{"formula": "Nb2V4Ge3C3", "sg": "C2/c", "xc": "r²SCAN", "Nb 4d orbital occupancy per atom": 4.2, "mean energy of the filled niobium 4d states measured from the Fermi level [eV]": -3.60, "V 3d orbital occupancy per atom": 3.9, "mean energy of the filled vanadium 3d states measured from the Fermi level [eV]": -2.71, "Ge 4s orbital occupancy per atom": 1.4, "mean energy of the filled germanium 4s states measured from the Fermi level [eV]": -9.14}